Calculated properties

Crystal & Symmetry & System & Theory & Remark & Result \\
\hline
BH$_{3}$(ads) → BH$_{2}$(ads) + H(ads) on acetylacetonate-covered Rh(211) (1.7 ligands/nm²) & - & 1.78 nm² cell, acac: acetylacetonate & harmonic transition-state theory on optB88-vdW//rev-vdW-DF2 & the same calculation in rev-vdW-DF2 missed its lab check on clean surfaces' barriers & log10 of the rate constant of the forward reaction in s⁻¹ at 200 °C 12.4; log10 of the rate constant of the forward reaction in s⁻¹ at 300 °C 12.6; log10 of the rate constant of the forward reaction in s⁻¹ at 400 °C 12.7 \\
amorphous phase of TiO$_{2}$ & - & reaction Ti-O + CH3OH → Ti-OCH3 + H-O of one molecule with one Ti-O bond, at one 1.97 Å bond picked as typical, with the attacked Ti bonded to 6 O, and the leaving O to 3 Ti at angles of 102° and 145° to the bond & transition-state theory on r2SCAN+rVV10 & not checked against measurements; a learned potential made the glass; other bonds change too; the search is unsure in glasses with a metal; includes the molecule's move from another atom, where it may react more easily; the attacked bond doesn't fully break; no tunnelling or back reaction & log10(k/s⁻¹) at 400 °C, with the molecule already next to the bond 0.2; log10(k/s⁻¹) at 900 °C, with the molecule already next to the bond 5.8 \\
alpha-As2Te3 & C2/m & Cd on As's site, on the 4i site with 6 Te neighbours at a mean 2.87 Å, with the pure elements as reservoirs & DFT-HSE06 & not checked against measurements & defect formation energy E^f for a mid-gap Fermi level -0.55 eV; ground-state defect charge for E$_{F}$ − E$_{V}$ = E$_{g}$/2 -1 e; defect formation energy at the valence band maximum (q = +1) -0.26 eV; defect formation energy at the valence band maximum (q = -1) -0.18 eV \\
B–N bond cleavage in B(NH$_{2}$)(OH)–NHB(NH$_{2}$)$_{2}$ (cluster model of BN) by aqueous HF & - & 3 further explicit waters, etchant at 1 mol/L, associative path & r2SCAN-D4/SMD//B3LYP-D4 & this method missed its lab check & relative Gibbs energy of the post-reaction complex (25 °C, separated reactants as zero) -59.4 kJ mol⁻¹ \\
cubic Y2O3 & Ia-3 & Zn on Y's site, on the Y site with 6 O neighbours at a mean 2.28 Å, net spin 0 μB at charge -1 and 1 μB at charge -2 & DFT-HSE06 & it has rearranged away from the named sites; one charge is never the lowest (negative U); one vibration describes it poorly; the host also self-traps holes; from an extrapolated curve; such barriers missed their lab check, and real ones can be far lower & Marcus barrier for hole capture in charge state -2 2.21 eV \\
indium phosphide (InP) & F-43m, No. 216 & periodically ordered alloy containing 1 N_P per 8 P lattice sites, neutral In8P7N cell of symmetry F-43m, in tension along [111], other stresses relaxed & RPBE & not checked against measurements; the structure may change to another form before the highest stress; the functionals may not fail in the same way; earlier instabilities weren't tested & critical engineering strain ε$_{c}$ at peak tensile stress 17 %; relative change in ideal tensile strength (ITS) compared with the undoped material -21.4 % \\
germanium (Ge) & - & P$_{Ge}$-B$_{Ge}$ pair, at the measured lattice, charge 0, C3v symmetry, local vibrational mode: the 3rd highest of 4, 2-fold degenerate & RPBE & - & harmonic wavenumber for a supercell of 64 lattice sites with single-k-point sampling 331 cm^-1 \\
Co(tmeda)Cl$_{2}$* + SiI$_{3}$* → Co(tmeda)Cl* + SiClI$_{3}$* on the Co/Si-terminated CoSi$_{2}$(110) surface & - & tmeda: tetramethylethylenediamine & optB88-vdW//rev-vdW-DF2 & this method puts whole depositions too far uphill & reaction energy with each species adsorbed separately 0.45 eV \\
magnesium oxide (MgO) & - & F$_{O}$-F$_{O}$ pair, charge 0, atom: F with 4 Mg at 1.92 to 2.34 Å, part of the defect & HSE06 ΔSCF on r2SCAN geometries & such values missed their lab check, which had only other elements & ΔE$_{B}$(F 1s) relative to F_O (q = +1) -2.17 eV \\
near-interfacial V_O defect with one H atom added, a-La$_{2}$O$_{3}$ on a-SiO$_{2}$ & - & 6.1 Å into the amorphous La2O3 from interface 1 & DFT-r2SCAN & one site in one model; the passivant doesn't stay bonded at the defect; its depth differs with its charge; this method missed its lab check & O–H separation at charge state +3 0.988 Å; ω$_{e}$ of the O-H stretch, charge state +3 3281 cm^-1; anharmonic ν̃(O–H) stretch, charge state +3 2951 cm^-1; harmonic ν̃(O–D) for defect charge +3 2388 cm^-1; anharmonic stretch wavenumber of the O-D bond, charge +3 2217 cm^-1 \\
amorphous oxide with a metal composition of In:Ga:Zn = 2:3:1 & - & O atom (neighbours Ga at 1.84 Å (which has 4 O), Ga at 1.86 Å (4 O), Zn at 2.01 Å (5 O)), defect-free, quenched sample 3, 1 eV broadening, energy scale calibrated to ZnO's measured peak & LAK with a full core hole on r2SCAN geometries & not checked against measurements; a learned potential made the glass & O K-edge absorption cross section at the 1st of 3 peaks 0.80 Mb; cross section at the 2nd of 3 maxima in the O K-edge NEXAFS 1.20 Mb; O K-edge absorption cross section at the 3rd of 3 peaks 0.38 Mb \\
elementary step CH$_{3}$N(CH$_{2}$)NH* + * → CH$_{3}$N(CH)NH* + H* on Pt(111) & - & - & r2SCAN+rVV10//rev-vdW-DF2 & the same calculation in rev-vdW-DF2 missed its lab check & barrier height from the adsorbed reactant to the transition state 0.80 eV \\
bare m-HfO$_{2}$(001) surface & - & surface Hf atom (bonded to 6 O, and to Cl of the adsorbate; 1.1 Å below the adsorbate-free surface's top heavy atom) beside reacted AlCl3 (split into AlCl2 (on Hf and O) and Cl (on Hf)), coverage 0.95 per nm² & r2SCAN+rVV10 & the surface is metastable, as it has a lower form; other products may be lower & shortest Hf-O bond distance 1.97 Å; maximum bond distance r$_{max}$(Hf–O) 2.37 Å; substrate–adsorbate bond distance d(Hf–Cl) 2.74 Å \\
2H-MoTe2 (P63/mmc) with As on 1.56% of the Te sites (4.1×10²⁰ cm⁻³) & - & bulk layered crystal, periodic array of neutral dopants, at the undoped r2SCAN+rVV10 lattice, no spin-orbit coupling & TASK on r2SCAN+rVV10 geometries & not checked against measurements & Fermi level penetration into the valence band (rigid bands of the pure host, same hole density) 0.113 eV; rigid-band DOS at E$_{F}$ of the host at the same p-type carrier concentration 6.8e+21 per eV per cm³ \\
amorphous indium-gallium oxide (2:1 In:Ga) & - & O atom (neighbours Ga at 2.02 Å (which has 5 O), Ga at 2.02 Å (5 O), In at 2.11 Å (5 O), In at 2.36 Å (6 O); 3.03 Å from the defect) at an O vacancy (charge 0; the missing O was bonded to 2 In and 2 Ga; nearest metals In at 1.8 Å, Ga at 1.8 Å, In at 2.1 Å, Ga at 2.3 Å and Ga at 3.7 Å) & LAK on r2SCAN geometries & such values missed their lab check; a learned potential made the glass & ¹⁷O quadrupolar coupling constant C_Q -2.11 MHz; asymmetry parameter η of the electric field gradient tensor 0.56 \\
O_i near the SiO$_{2}$/4H-SiC interface on the polar c-plane faces & - & 3.9 Å into the amorphous SiO2 from interface 2, the C face, (000-1), of 4H-SiC against SiO2, bonded to 2 Si at charge 0, bonded to 2 Si at charge -2 & DFT-HSE06 & one site in one model; its rebonding leaves an atom further out short of a bond; the defect moves or rebonds away from this site; this method missed its lab check & C-13 Fermi contact hyperfine constant A$_{iso}$ of the most spin-polarized atom, charge state -1 103.2 MHz \\
zinc-blende GaAs & F-43m & Ga on As's site next to a vacancy of As, charge 0, spin 1/2, about C1 symmetry, nucleus: Ga with 3 As at 2.43 to 2.51 Å and 1 Ga at 2.48 Å, 2.48 Å from the atom with the most spin & r2SCAN on HSE06 geometries & - & Voronoi atomic spin population ρ 0.127 electrons \\
titanium aluminum nitride Ti$_{2}$AlN & P6$_{3}$/mmc, No. 194 & V_Ti–F complex, F next to 1 Al and 2 Ti & DFT-r2SCAN & - & lowest of the three local vibrational mode energies of F (host atoms fixed) 35 meV; ħω_2 of F in the frozen host (ω$_{1}$ ≤ ω$_{2}$ ≤ ω$_{3}$) 39 meV; energy of the highest of the three local vibrational modes of F in a frozen host lattice 67 meV \\
clean Ru(0001) surface & - & one impact of a neutral 5 eV Cl atom, incident along the normal, aimed at a point 0.1 Å from the highest Ru atom, on a line that passes 0.10 Å from Ru at the top and 1.48 Å from Ru 2.0 Å below the top, slab at 0 K, depths below the host's highest atom, negative above it & r2SCAN molecular dynamics & one trajectory, not a mean & slab kinetic energy at 1.3 fs 0.00 eV; slab kinetic energy at 11.4 fs 0.01 eV; slab kinetic energy at 20.8 fs 0.02 eV; slab kinetic energy at 32.2 fs 1.67 eV; slab kinetic energy at 38.4 fs 4.55 eV; slab kinetic energy at 55.9 fs 2.01 eV \\
boron nitride (BN) & F-43m, No. 216 & C$_{N}$-C$_{B}$ pair, charge +1, spin 1/2, about Cs symmetry, nucleus: N with 4 B at 1.54 to 1.59 Å, 2.59 Å from the atom with the most spin, mean of 2 alike & DFT-HSE06 & - & ¹⁴N isotropic hyperfine coupling constant 3.94 MHz; axial part b of the ¹⁴N hyperfine interaction (A∥ = a$_{iso}$ + 2b) 3.39 MHz; C$_{Q}$(¹⁴N) 0.49 MHz; η$_{Q}$ 0.25; Voronoi atomic spin population ρ 0.051 electrons; spin-up minus spin-down s occupation in the atom's PAW sphere 0.002 electrons \\
a Ge dangling bond (backed by three Ge) near the interface of HfO2 on Ge(001) & - & 0.7 Å into the Ge from interface 2, the lower (001) face of Ge against HfO2, total charge 0, reaction: Ge-H → bare Ge + H on a nearby anion & HISS & one path at one site in one model; not checked against measurements & energy barrier from the initial state to the transition state 0.97 eV; backward barrier 1.71 eV; energy of the final state relative to the initial state -0.73 eV \\
ordered Ge$_{0.25}$Si$_{0.75}$ & P-4m2, No. 115 & Ce$_{Si}$ defect, an ordered alloy, on the 2g site with 2 Si + 2 Ge neighbours at a mean 2.38 Å, with the pure elements as reservoirs & rev-vdW-DF2 with HSE06 band edges & not converged with the cell's size; not checked against measurements & defect formation energy E^f for a mid-gap Fermi level 2.38 eV; ground-state defect charge for E$_{F}$ − E$_{V}$ = E$_{g}$/2 -1 e \\
isolated Al$_{2}$O$_{3}$(001) slab of 6 cation layers built from the θ phase (C2/m) & - & indexed on a 11.8 × 2.9 × 5.6 Å cell, 2×1 cell, with 2 H2O taken up on each face per 34 Å² cell & r2SCAN on r2SCAN+rVV10 geometries & the same calculation in r2SCAN+rVV10 missed its lab check & binding energy per adsorbed H$_{2}$O relative to the pristine film (negative for favorable binding) -2.473 eV \\
bare hexagonal La2O3(0001) & - & surface O atom (bonded to 4 La; 1.3 Å below the adsorbate-free surface's top heavy atom; one of 2 alike) beside reacted Si2Cl6 (split into Cl4Si2 (on La and O) and 2 × Cl (on La)), coverage 0.83 per nm² & PBEsol ΔSCF on r2SCAN+rVV10 geometries & its lab check passed, but had no case like this; the substrate's O line converged slowly; other products may be lower; a little less sure, as it converged slowly & O 1s BE shift from the substrate signal -0.21 eV \\
alpha-quartz silica & P3$_{2}$21, No. 154 & Sn$_{Si}$-Al$_{Si}$ pair, charge 0, spin 1/2, about C1 symmetry, nucleus: Sn with 4 O at 1.89 to 1.98 Å, part of the defect, 1.98 Å from the atom with the most spin & r2SCAN on HSE06 geometries & HSE06, which gave the structure, may spread the hole too far; the isotropic part lacks core polarization & isotropic ¹¹⁹Sn hyperfine coupling constant A$_{iso}$ 329 MHz; anisotropic ¹¹⁹Sn hyperfine coupling constant b (A∥ = a + 2b) 7.69 MHz \\
nickel monoaluminide (NiAl) & Pm-3m, No. 221 & interstitial-substitutional H-O pair, with O replacing Ni and displaced from the ideal lattice site,, CsCl type structure, 108-site supercell, 4.10 Å apart, sharing no host neighbours, H beside 2 Ni, O beside 4 Al and 1 Ni & PBEsol on rescaled r2SCAN geometries & not checked against measurements; the lone H has another site of nearly the same energy; may include binding to the vacancy beside O & binding energy (positive for attraction) 0.021 eV \\
organosilicate glass (SiCOH) with CH2 as a quarter of its bridges (modelled as Si32C16O48H32) & - & reaction Si-C + HBr → Si-Br + H-C of one molecule with one Si-C bond, at one 1.87 Å bond picked for a low product, with the attacked Si bonded to 2 O and 2 C, and the leaving C to 2 H and 2 Si at angles of 103°, 114° and 116° to the bond & r2SCAN+rVV10 & this method missed its lab check on reaction energies; the glass is a bond-switching model & product-state energy with the free molecule plus empty glass as the zero of energy (negative = more stable) -1.13 eV \\
amorphous In-Ga oxide (In:Ga = 3:1) & - & O atom (neighbours Ga at 1.85 Å (which has 5 O), In at 2.05 Å (5 O), In at 2.12 Å (5 O); 2.39 Å from the defect) at an O vacancy (charge +2; the missing O was bonded to 3 In and 1 Ga; nearest metals In at 2.2 Å, Ga at 2.2 Å, In at 2.3 Å, In at 2.5 Å and In at 3.3 Å), 1 eV broadening, energy scale calibrated to ZnO's measured peak & LAK with a full core hole on r2SCAN geometries & not checked against measurements; a learned potential made the glass; the structure isn't a minimum in HSE06 & O K-edge absorption cross section at the 1st of 5 peaks 0.83 Mb; cross section at the 2nd of 5 maxima in the O K-edge NEXAFS 0.65 Mb; O K-edge absorption cross section at the 3rd of 5 peaks 0.58 Mb; σ$_{peak}$ (O K-edge, peak 4 of 5) 0.56 Mb; σ$_{peak}$ (O K-edge, peak 5 of 5) 0.56 Mb \\
O vacancy close to the o-Hf$_{0.5}$Zr$_{0.5}$O$_{2}$(100)/a-SiO$_{2}$ heterointerface & - & 5.7 Å into the amorphous SiO2 from interface 1 & DFT-r2SCAN & one site in one model; shallow levels aren't counted; includes a wider rearrangement of the stack & favored charge state at E$_{F}$ = E$_{V}$ of orthorhombic Hf$_{0.5}$Zr$_{0.5}$O$_{2}$ 2 e; thermodynamically stable charge state at E$_{F}$ = E$_{CBM}$ of orthorhombic Hf$_{0.5}$Zr$_{0.5}$O$_{2}$ 0.00 e \\
reaction 2 Ru(Me-amd)2(CO)2(g) + 3/2 Si2H6(g) → Ru2Si3(s) + 4 CH3NCCH2(g) + 4 HCN(g) + 4 CO(g) + 21/2 H2(g) & - & Me-amd: N,N'-dimethylacetamidinate & rev-vdW-DF2 & this method missed its lab check, putting depositions too far uphill & ΔE$_{el}$ for the reaction 14.21 eV; Gibbs free energy of reaction at 200 °C and 1 bar partial pressure of each gas -0.59 eV; Gibbs free energy of reaction at 300 °C and 1 bar partial pressure of each gas -3.18 eV; Gibbs free energy of reaction at 400 °C and 1 bar partial pressure of each gas -5.79 eV \\
gaseous RuO(OOH)F3 & - & - & ωB97M-V//ωB97X-D3(BJ) & - & singlet–triplet splitting E(T) − E(S) 19.4 kJ mol⁻¹ \\
amorphous gallium-zinc oxide (2:1 Ga:Zn) & - & O atom (bonded to 2 Ga and 1 Zn; 3.64 Å from the defect) at an O vacancy (charge +2; the missing O was bonded to 2 Ga and 1 Zn; nearest metals Ga at 2.0 Å, Ga at 2.4 Å, Zn at 2.9 Å, Ga at 3.0 Å and Zn at 3.7 Å) & LAK on r2SCAN geometries & such values missed their lab check; a learned potential made the glass; includes a lasting rearrangement of the glass & ¹⁷O quadrupolar coupling constant C_Q 3.02 MHz \\